First-principles data

With r2SCAN meta-GGA, we obtain for AuCO3 (Cmcm) a largest local moment of 0.12 μ_B, a spontaneous magnetization of 0.00 T and an energy gain of the FM state over the most stable alternative spin configuration of -3.9 meV per magnetic atom. With r2SCAN+rVV10, we obtain for the (10-10) face of Ba₅As₃ (P6₃/mcm) (remark: may be polar) an E_surf of 0.6 J/m^2. With r2SCAN meta-GGA, we obtain for Mg3AsN (P63/mmc) a net magnetization of 0.0 μB/atom. Calculations on the (11-22) face of Zr₅InBi₃ (P6₃/mcm) with r2SCAN meta-GGA yield a work function Φ of 3.9 eV.